Computed values

(401) TB in β-Ga2O3 by HSE06 hybrid DFT (remark: not checked against measurements) => ideal work of separation 1.31 J/m2
Σ59 (553)[1-10] symmetric tilt grain boundary in rock-salt MgO by DFT (PBEsol) (remark: not checked against measurements) => ideal work of separation 2.80 J/m2
Σ5 (430)/(100)[001] asymmetric tilt grain boundary in bcc Nb by DFT (PBEsol) (remark: not checked against measurements; may depend on the cell's size) => ideal work of separation 3.79 J/m2
the (41-51) twin boundary in WC-type WC by DFT (PBEsol) (remark: not checked against measurements) => ideal work of separation 4.65 J/m2
Σ13 (320)[001] symmetric tilt grain boundary in diamond-cubic C by r2SCAN meta-GGA (remark: not checked against measurements) => ideal work of separation 7.92 J/m2
asymmetric Σ9 [1-10] tilt boundary in face-centred cubic copper with boundary plane (771) in one grain and (-5-57) in the other by DFT (PBEsol) (remark: not checked against measurements; a lower structure may exist; may depend on the cell's size) => ideal work of separation 2.89 J/m2
the Σ59 (7-13)[11-2] symmetric tilt grain boundary in CsCl-type RuAl by RPBE (remark: not checked against measurements; may depend on the cell's size) => ideal work of separation 3.11 J/m2
the (31-42) twin boundary in hcp Ti by RPBE (remark: not checked against measurements; may depend on the cell's size; the boundary is a wide layer) => ideal work of separation 3.08 J/m2
Σ33(441) STGB with tilt axis [1-10] in face-centred cubic Ag by RPBE (remark: not checked against measurements; a lower structure may exist; may depend on the cell's size) => ideal work of separation 0.96 J/m2
the Σ75 (7-51)[11-2] symmetric tilt grain boundary in diamond-cubic Ge by r2SCAN meta-GGA (remark: not checked against measurements) => ideal work of separation 2.01 J/m2
the Σ57 (871)[-111] symmetric tilt grain boundary in fcc Al by r2SCAN meta-GGA (remark: not checked against measurements; the work of separation may be too high; may not be converged; may depend on the cell's size) => ideal work of separation 1.80 J/m2
(111)[1-10] symmetric tilt grain boundary in θ-CuAl2 by r2SCAN meta-GGA (remark: not checked against measurements; a lower structure may exist) => ideal work of separation 2.24 J/m2
bcc Mo(110) / 14.2 O atoms per nm² / bcc W(110) junction, stack given from the bottom up, maximum strain 0.3%, parallel close-packed rows by r2SCAN meta-GGA (remark: this method missed its lab check; an idealized interface) => lowest work of separation over all cuts 1.79 J/m2
twin boundary with (212) boundary plane in MoSi2 (C11b structure) by r2SCAN meta-GGA (remark: not checked against measurements) => ideal work of separation 3.01 J/m2
Σ9 (110)/(-7-78)[1-10] asymmetric tilt grain boundary in bcc W by r2SCAN meta-GGA (remark: not checked against measurements) => ideal work of separation 4.53 J/m2
junction of two bcc Mo(110) electrodes separated by F at 12.5 atoms per nm², from bottom to top, no twist between close-packed directions by r2SCAN meta-GGA (remark: this method missed its lab check; an idealized interface; a lower structure may exist) => lowest work of separation over all cuts 0.90 J/m2
Σ19 (331)[1-10] symmetric tilt grain boundary in rock-salt TiC by r2SCAN meta-GGA (remark: not checked against measurements) => ideal work of separation 5.37 J/m2
hcp Ru(0001) / 7.3 N atoms per nm² / CsCl-type NiAl(110) junction, bottom-up layer order, 13:7 surface-cell ratio, up to 1.1% applied strain, close-packed rows parallel by RPBE (remark: the same calculation in r2SCAN missed its lab check; an idealized interface; the parted faces rebuild; a lower structure may exist) => lowest work of separation over all cuts 2.00 J/m2
Σ61 (650)[001] symmetric tilt grain boundary in fcc Ir by RPBE (remark: not checked against measurements; the work of separation may be too high; may not be converged) => ideal work of separation 4.12 J/m2
Σ33 symmetric tilt boundary with boundary plane (441) and tilt axis [1-10] in CsCl-structured NiAl by r2SCAN meta-GGA (remark: not checked against measurements) => ideal work of separation 2.59 J/m2
Σ35 (513)[11-2] symmetric tilt grain boundary in fcc Au by RPBE (remark: not checked against measurements) => ideal work of separation 1.03 J/m2
Σ35 (513)[11-2] symmetric tilt grain boundary in rock-salt TaC by RPBE (remark: not checked against measurements) => ideal work of separation 3.21 J/m2
(114)[1-10] STGB in β-Sn by r2SCAN meta-GGA (remark: not checked against measurements; r2SCAN puts another bulk phase lower; a lower structure may exist; may depend on the cell's size) => ideal work of separation 0.70 J/m2
(43-74) twin boundary of hexagonal close-packed Ru by RPBE (remark: not checked against measurements; a lower structure may exist; may depend on the cell's size) => ideal work of separation 4.25 J/m2
[1-10] symmetric tilt grain boundary Σ19(331) in bcc tantalum by DFT (PBEsol) (remark: not checked against measurements; may depend on the cell's size) => ideal work of separation 4.33 J/m2
the Σ19 (116)[1-10] symmetric tilt grain boundary in bcc Fe by DFT (PBEsol) (remark: not checked against measurements) => ideal work of separation 4.60 J/m2
the Ir2Si-terminated MnP-type IrSi(101) / 2.4 O atoms per nm² / Ir2Si-terminated MnP-type IrSi(101) junction, listed from the bottom up, close-packed rows parallel, the two leads aligned by DFT (PBEsol) (remark: the same calculation in r2SCAN missed its lab check; an idealized interface; the parted faces rebuild) => lowest work of separation over all cuts 3.48 J/m2
(33-61) twin boundary in WC-type TaN by r2SCAN meta-GGA (remark: not checked against measurements; the cut leaves faces that lie above the crystal's plain ones) => ideal work of separation 4.26 J/m2
metal-to-metal interface of fcc Rh(001) with an interfacial O dose of 3.5 × 10¹⁴ at/cm², from bottom to top, no twist between close-packed directions by RPBE (remark: the same calculation in r2SCAN missed its lab check; an idealized interface) => lowest work of separation over all cuts 3.05 J/m2
WSi2 (C11b), (107)[010] symmetric tilt grain boundary by DFT (PBEsol) (remark: not checked against measurements) => ideal work of separation 3.44 J/m2
(311) twin boundary in MnP-type NiSi by r2SCAN meta-GGA (remark: not checked against measurements; the cut leaves faces that lie above the crystal's plain ones) => ideal work of separation 3.30 J/m2
(22-43) symmetric tilt boundary about the [1-100] axis in hexagonal close-packed Hf by r2SCAN meta-GGA (remark: not checked against measurements) => ideal work of separation 3.41 J/m2